{"compound": "Ga2SiSe", "space_group": "I-42d", "method": "PET-OMAD-S+D3(BJ) (machine-learned potential)", "E_f [eV per atom]": -0.19}